First-principles data

crystal  space group  system  functional  remark  result
Ba₂AgO₄  I4/mmm  (001) surface, 12.9 Å thin film  optB86b-vdW  -  N(E) within ~0.2 eV of EF 0.332 states/eV per atom
Ti₄Nb₄Zn  I4/mmm  (100) surface, 18.7 Å thin film  GGA-PBEsol  -  N(E) within ~0.2 eV of EF 1.247 states/eV per atom
TiWN  I4₁md  (110) surface, 6.0 Å thin film  v2-sregTM  -  N(E) within ~0.2 eV of EF 0.812 states/eV per atom
Ni₂As  Fm-3m  (111) surface, 9.3 Å thin film  GGA-PBEsol  -  N(E) within ~0.2 eV of EF 0.796 states/eV per atom
TaVSi  Pnma  (001) surface, 3.9 Å thin film  r²SCAN+SOC  -  N(E) within ~0.2 eV of EF 0.648 states/eV per atom
ZrCo2P2  P-3m1  -  r²SCAN  -  N(E) within ~0.2 eV of EF 0.814 states/eV per atom
Y3Ni2Si2  Immm  (100) surface, 10.0 Å film  r²SCAN+rVV10  -  N(E) within ~0.2 eV of EF 0.796 states/eV per atom
SrIrIn₂  Cmcm  (001) surface, 8.0 Å thin film  DFT-LDA  -  N(E) within ~0.2 eV of EF 0.517 states/eV per atom
PdZn₅  Amm2  (110) surface, 7.0 Å thin film  rev-vdW-DF2  -  N(E) within ~0.2 eV of EF 0.358 states/eV per atom
V₂MoPd  P4/mmm  (110) surface, 4.3 Å thin film  HSE12s+SOC  -  N(E) within ~0.2 eV of EF 0.550 states/eV per atom
FeCo₃  P-3m1  (10-10) surface, 10.6 Å thin film  GGA-PBEsol  doubtful  N(E) within ~0.2 eV of EF 1.150 states/eV per atom; DOS spin polarization near EF -31.84 %; largest on-site spin moment 2.646 μ_B
Ba2Pt4InSn  P-3m1  (10-10) surface, 8.0 Å film  TM  doubtful  N(E) within ~0.2 eV of EF 0.393 states/eV per atom